Computed values

gaseous LiI, name: lithium iodide; binary-encounter-Bethe (BEB) theory on Hartree-Fock orbitals with an ωB97M-V threshold (remark: not checked against measurements); total EI cross section (10 eV): 1.20 Å²; total EI cross section (12 eV): 2.93 Å²; total EI cross section (15 eV): 4.96 Å²; total EI cross section (20 eV): 7.07 Å²; total EI cross section (30 eV): 8.92 Å²; total EI cross section (50 eV): 9.34 Å²
aqueous-phase reaction of F⁻ with the tin silicate model cluster Si(OH)₃–OSn(OH)₃ that breaks the Si–O bond, explicit solvation by 3 further H2O, 1 mol dm⁻³ etchant, by an associative mechanism; PBE0-D3(BJ)/SMD//B3LYP-D4 (remark: this method missed its lab check; the metal has fewer neighbors than in many solids, so may react far more easily than its film; the metal may hold too few waters; forms with a further bridge, which can be much lower, were left out); ΔG‡(25 °C, largest rise from reactants or any earlier minimum): 61.0 kJ/mol; log10 k (Eyring, per bond, k in s⁻¹, 25 °C, 1 M etchant): 2.1
ZnO (P6₃mc), cubic stacking band of 4 layers on (0001), for the pair of bounding faces; PBEsol on r2SCAN geometries; fault-induced potential step ΔV (electron potential energy), crossing towards the cation face: -0.286 eV
clean Ru(0001), reaction Ru(EtCp)(dmpd) → C14H19Ru* + H* (by C-H scission; Ru(EtCp)(dmpd) = (2,4-dimethylpentadienyl)(ethylcyclopentadienyl)ruthenium) at a full inhibitor layer of 3-hexyne (bound by hexyne → C6H9* + ½ H2; 3.2 per nm²), 1.57 nm² surface unit cell, gas-phase pressure of 10 Pa; transition-state theory on optB88-vdW//r2SCAN+rVV10 (remark: not checked against measurements; with estimated vibrations); Arrhenius Ea of the reaction from the adsorbed state at 250 °C: 2.24 eV; log10 of the surface reaction rate constant relative to the adsorbed state, k in s⁻¹, T = 250 °C: -7.6; log10 of the fraction of impinging molecules that react at 250 °C: -19.1
otherwise clean Si(001)-(2×1) surface, reaction CH2* → CH* + H* (decomposition of an adsorbed fragment; the group's H moves to a surface Si atom that is two bonds from its site) bridging the two atoms of one dimer (Si and Si), lateral cell area of 2.36 nm²; transition-state theory on HSE06-D3(BJ)//r2SCAN+rVV10 (remark: r2SCAN+rVV10 missed its lab check on barriers); log10 of the rate constant in s⁻¹ at 400 °C: -4.7; log10 of the rate constant in s⁻¹ at 600 °C: -0.6; log10 of the rate constant in s⁻¹ at 800 °C: 2.0; log10 of the rate constant in s⁻¹ at 1000 °C: 3.8
clean Mo(110), reaction C2H5S* → C2H5* + S* at a full inhibitor layer of diethyl sulfide (bound by Et2S → C2H5S* + C2H5*; 2.6 per nm²), slab cell with a surface area of 1.54 nm²; transition-state theory on r2SCAN+rVV10 (remark: this method missed its lab check on layers' densities and losses; other bonds change too; the products may lie far above their lowest places; the reference surface relaxed to a lower form); log10 kr (reverse reaction, kr in s⁻¹) at 250 °C: 3.7
Si-O bond-breaking step in wet etching of low-k SiCOH (modeled by the Si(OSiH₃)₂(CH₃)-OSiH₃ cluster) by aqueous HF₂⁻, explicit solvation by 3 further H2O, 1 mol dm⁻³ etchant, by an associative mechanism; B3LYP-D4/C-PCM (remark: this method missed its lab check); Gibbs free energy rise ΔG (25 °C, between the two barrier-defining points of ωB97M-V): 76.0 kJ/mol
monoclinic HfO2 (P21/c), interstitial H next to interstitial N, charge +1, spin 1/2, about C1 symmetry, nucleus: N with 1 H at 1.05 Å, 1 O at 1.35 Å and 4 Hf at 2.18 to 2.83 Å, part of the defect and with the most spin; DD-PBE0 on HSE06 geometries (remark: this charge is never the stable one; the sign means little, as η is near 1); ¹⁴N NQCC: -4.78 MHz
SiH3Br adsorbed on Si-terminated ZrSi2(021) (axes c < a < b); rev-vdW-DF2; shortest interfacial Si–Zr bond, adsorbate Si to surface Zr: 3.24 Å; shortest interfacial H–Zr bond, adsorbate H to surface Zr: 2.07 Å; longest Si-H bond length in the adsorbate: 1.53 Å; silicon–bromine bond length in the adsorbate: 2.27 Å
the reaction 8/3 RhAl(s) + Rh(acac)(CO)2(g) → 4/3 Al2O3(s) + 11/3 Rh(s) + 21/4 C(s) + 7/4 CH4(g), acac: acetylacetonate; rev-vdW-DF2 (remark: this method missed its lab check, putting depositions too far uphill); reaction energy without zero-point or thermal corrections: -10.55 eV; reaction free energy ΔG(T = 200 °C, pi = 1 bar for each gas): -10.14 eV; reaction free energy ΔG(T = 300 °C, pi = 1 bar for each gas): -10.03 eV; reaction free energy ΔG(T = 400 °C, pi = 1 bar for each gas): -9.92 eV
second transition state in the aqueous cleavage of the Hf-O bond of Hf(OH)3-OTi(OH)3 (a cluster model of doped or mixed HfO2) by HCl, 3 further explicit waters, etchant at 1 mol/L, its parts already together, a path on which the metal first binds the new group; at this point: H transfer; B3LYP-D4/C-PCM; Hf–O_LG distance (LG: leaving group): 2.196 Å; imag. freq. (abs. value): 647 cm-1
α-cristobalite SiO₂(101) slab bearing 4.9 single silanols (≡Si-OH) per square nanometer of surface, band of the C-H stretch of CH bonded to two C and Hf (5 modes per cell) at the reacting site after the step O-Hf(C5H5)(NMe2)2* → O-HfH(C5H5)(NMe2)* + MeN=CH2 (earlier: HfCp(NMe2)3 binds at O-H and loses NMe2 as HNMe2), A_cell = 1.6 nm²; r2SCAN+rVV10 (remark: the product may have lower forms); mean bond length ⟨r⟩ of the stretching bonds: 1.081 Å; Cartesian IFC between the bonded atoms in the bond direction: 33.8 eV/Å²
Si-terminated bare CoSi₂(111) surface (outermost trilayer Si-Co-Si), O atom (in C4CoO4; bonded to C; O-C 1.18 Å) of reacted Co2(CO)8 (split into 2 × C4CoO4 (on Co and Si)), at a coverage of 0.91/nm²; r2SCAN ΔSCF on r2SCAN+rVV10 geometries (remark: its lab check passed, but had no case like this; other products may be lower); O 1s BE (vs. EF, one-point calibration to experiment): 531.04 eV
clean Cu(111), Cl atom (in CH3Cl2Si; bonded to Si, and to Cu of the surface) of reacted SiMeCl3 (split into CH3Cl2Si (on Cu) and Cl (on Cu)), at a coverage of 1.14/nm²; RPBE ΔSCF on r2SCAN+rVV10 geometries (remark: not checked against measurements; other products may be lower); core-level Cl 2p3/2 binding-energy shift (relative to Cl bonded to Si in gaseous SiMeCl3, after adding the adsorbate-free surface's work function): -2.58 eV
an isolated pair of neutral La and Hf atoms, lowest electronic state found, spin-unrestricted; scalar-relativistic ωB97M-V (remark: unlike r2SCAN's); number of excess majority-spin electrons at a distance of 0.7 Å: 3
the first transition state in the aqueous cleavage of the Si-N bond of Si(OH)3-N(SiH3)2 (a cluster model of silicon nitride) by HF2⁻ with NH4⁺, 3 further explicit waters, etchant at 1 mol/L, its parts already together, associative path; at this point: Si-F forms and H transfer; ωB97M-V/SMD//B3LYP-D4; Wiberg bond index of the Si–N bond to the leaving group: 0.74; net atomic charge of the silicon centre from intrinsic atomic orbitals: 1.86 e; partial charge on the leaving nitrogen from intrinsic atomic orbital analysis: -1.33 e; Wiberg bond index of the forming Si–F bond: 0.16
aqueous-phase F⁻ attack that cleaves the Si–N bond of the SiN_x model cluster Si(NH₂)₂(OH)-NH₂, explicit solvation by 3 further H2O, 1 mol dm⁻³ etchant, by an associative mechanism; r2SCAN-D4/SMD//B3LYP-D4 (remark: this method missed its lab check; the change with temperature is unreliable; ωB97M-V's Si-N barriers are far below those from measured etch rates); log10 k (Eyring, per bond, k in s⁻¹, 80 °C, 1 M etchant): 3.2
nitrogen on the oxygen site near the interface of a-HfO₂ on a-In₃GaZn₂O₈, at a depth of 6.4 Å in amorphous In₃GaZn₂O₈ from interface 1; HISS (remark: one site in one model; the glass itself may hold the carrier; includes a wider rearrangement of the stack; the same calculation in HSE06 missed its lab check); Fermi level above the amorphous In₃GaZn₂O₈ VBM at which charge states +2 and 0 have equal formation energy: 2.48 eV; Fermi level above the amorphous In₃GaZn₂O₈ VBM at which charge states +2 and -1 have equal formation energy: 2.45 eV
amorphous indium gallium zinc oxide with an atomic ratio of In:Ga:Zn = 3:2:1, interstitial H (charge 0; as H on metal; nearest metals Ga at 1.9 Å, In at 2.4 Å, In at 2.5 Å, In at 2.6 Å and Ga at 2.9 Å); HSE06 on r2SCAN geometries (remark: not checked against measurements; a learned potential made the glass; this form is never the stable one in HSE06); square root of the second central moment of the full EPR spectrum due to In, Ga and H hyperfine interactions: 29.1 mT; RMS field spread σB of the whole In, Ga and H EPR hyperfine pattern about its center of gravity (largest single-nucleus contribution excluded): 22.0 mT; effective fraction of the ~170-atom cell over which the spin is delocalised (participation ratio): 0.027
amorphous InGaZnO4 of low density (5.24 g/cm³), O atom (bonded to 1 In, 1 Ga and 1 Zn; 3.86 Å from the defect) at interstitial H (charge -1; as a hydroxyl; nearest metals Ga at 2.5 Å, In at 2.6 Å, In at 2.8 Å, In at 2.8 Å and In at 3.1 Å); LAK on r2SCAN geometries (remark: such values missed their lab check; a learned potential made the glass; metals trap two of the electrons, and in HSE06 such forms are almost never as stable as charge +1; the sign means little, as η is near 1); ¹⁷O NMR quadrupolar coupling parameter C_Q: -4.50 MHz
TiSi₂ (Fddd), C54 structure, axes b < a < c, in biaxial tension in (010), equal strains in the plane, free along its normal; r²SCAN; E_strain at 0.8% biaxial strain: 2.1 meV/atom; E_strain at 2% biaxial strain: 12.7 meV/atom; E_strain at 4% biaxial strain: 47.7 meV/atom; E_strain at 6% biaxial strain: 100.3 meV/atom; E_strain at 8% biaxial strain: 165.5 meV/atom
OSiO(a) → SiO(a) + O(a) on CoSi(100)-Co/Si; r2SCAN+rVV10//rev-vdW-DF2 (remark: not checked against measurements; the slab's lower magnetic state isn't used); reaction energy with each species adsorbed separately: 0.63 eV
gaseous AsH2(OEt), name: ethoxyarsine; ωB97M-V without VV10//ωB97X-D3(BJ); electric dipole moment: 1.27 D
isolated neutral Cr–Zr atom pair, state: lowest found, energy reference: free atoms; scalar-relativistic PBE0 (remark: not checked against measurements); potential energy of interaction with the atoms 2 Å apart: -0.749 eV